DFT results

According to HSE, F on O's site next to a vacancy of O in HfSiO4 [I41/amd] has a metastable triple donor level (3+/2+) above Ev of 4.17 eV, a metastable triple donor level (3+/2+) below Ec of 3.07 eV, a metastable double donor level (2+/+) above Ev of 2.29 eV, a metastable double donor level (2+/+) below Ec of 4.95 eV, a metastable donor level (+/0) above Ev of 5.66 eV and a metastable donor level (+/0) below Ec of 1.58 eV.
At the PBE0 level, C on Al's site next to Ti on Al's site in alpha-Al2O3 [R-3c] shows a pair binding energy for C_{Al}^{+} + Ti_{Al}^{+} -> (C_{Al}-Ti_{Al})^{2+} (isolated defects minus complex) of 0.56 eV.
At the r²SCAN level, the (Sb_{Sn} + F_{O}) complex in rutile tin(IV) oxide (remark: at or just beyond a band edge in HSE06) shows a transition level (2+/0) above Ev of 2.01 eV.
According to r²SCAN, chalcopyrite magnesium germanium diphosphide(001) surface (half a layer of P termination above MgGe) has a surface energy γ of 0.96 J m-2.
According to HSE, a chemically disordered alloy of CdMgSe (62.9% Cd) [F-43m] has a calculated E_gap of 2.23 eV.
According to r2SCAN+rVV10 with HSE06 band edges, F_{O} in As2OSr4 [I4/mmm] (in the growth that favours it most) has a formation energy at the VBM for charge state +1 of -1.17 eV and a formation energy at the VBM for charge state 0 of 0.65 eV.
At the DD-RSH-CAM level, H_{i} in Cu2MoSe4 [P-42m] (remark: further charges may be stable) shows a donor level (+/0) above Ev of 0.69 eV and a donor level (+/0) below Ec of 0.92 eV.
According to r2SCAN+rVV10 with HSE06 band edges, Sn_{As} in orthorhombic silicon diarsenide (site 4h at 0.1 0.61 0.5, in the growth that favours it most) has a formation energy with the Fermi level at midgap of 0.61 eV.
At the r2SCAN+rVV10 with HSE06 band edges level, Sr on Ag's site in BaYAgTe3 [Cmcm] shows a donor level (+/0) above Ev of 1.33 eV and a donor level (+/0) below Ec of 0.03 eV.
According to r2SCAN+rVV10 with HSE06 band edges, V_{Au} in Au2O10Se3 [Cmc2_1] (in equilibrium with the phases into which the crystal would decompose) has a formation energy with the Fermi level at midgap of 3.17 eV.
According to r²SCAN, a chemically disordered alloy of Co0.254Pt0.746 [Fm-3m] has an E_form of -0.09 eV/atom.
According to r2SCAN+rVV10 with HSE06 band edges, O_{Se} in trigonal elemental selenium (in the growth that favours it most) has a formation energy with the Fermi level at midgap of 1.01 eV.